First-principles data

MnMgSc4 (F-43m, cubic) by r²SCAN => compression modulus 51 GPa
P4S10 (R3) by r2SCAN+rVV10 => compression modulus 6 GPa